[hybrid DFT (HSE06)] underdense amorphous InGaZnO4 of density 5.53 g/cm³, O vacancy (charge +1; the missing O was bonded to 3 In; nearest metals In at 2.1 Å, In at 2.3 Å, In at 2.4 Å, Ga at 3.6 Å and Zn at 3.7 Å) (remark: not checked against measurements; a learned potential made the glass): energy relative to the average of the states with one more and one fewer electron (positive means this form is never stable) = 0.32 eV